DFT results

Crystal & Symmetry & System & Theory & Remark & Surface energy [J/m²] \\
\hline
RbKPbSnBr2Cl4 & No. 2 & (1 1 2) surface & r²SCAN+rVV10 & - & 0.22 \\
intermetallic MnRh2Ir2Ga3 & No. 216 & (3 1 1) surface & r²SCAN & - & 2.18 \\
AcSCl & Pnma & (201) surface & r²SCAN+rVV10 & - & 0.68 \\
cesium rubidium lead sulfide CsRbPbS3 & No. 2 & (1 -2 0) surface & r²SCAN & - & 0.13 \\
intermetallic Zr3Re5Os & No. 148 & (10-11) surface & r²SCAN & - & 3.06 \\
Ba2SbBr & No. 166 & (0001) surface & r²SCAN & may be polar & 0.54 \\
thorium copper arsenide ThCu2As2 & No. 164 & (01-13) surface & r²SCAN & - & 0.65 \\
BeV2O4 & P21/c & (12-1) surface & r²SCAN+U & may be polar & 1.79 \\
BaCa3Te2Se2 & No. 129 & (1 1 2) surface & r²SCAN+rVV10 & - & 0.52 \\
lithium aluminum fluoride LiAlF4 & No. 14 & (1 0 0) surface & r²SCAN & - & 0.67 \\
hafnium zinc nitride Hf4ZnN2 & No. 63 & (1 3 1) surface & r²SCAN & - & 2.14 \\
beryllium tantalum nitride Be3TaN3 & No. 194 & (10-10) surface & r²SCAN & - & 2.19 \\
Zr11Ge5O32 & No. 81 & (0 0 1) surface & PBEsol & - & 1.18 \\
In2GeS4 & No. 74 & (1 0 1) surface & r²SCAN+rVV10 & - & 0.44 \\
BaLaMgSbO6 & Pc & (11-1) surface & r²SCAN & - & 1.33 \\
lithium hafnium telluride Li2Hf3Te7 & No. 146 & (0001) surface & r²SCAN+rVV10 & - & 0.25 \\